compound, space group, system, functional, density of states within about 0.2 eV of the Fermi level [states/eV per atom]
CuO, P42/mmc, "(101) surface, 10.1 Å film", BLYP, 0.603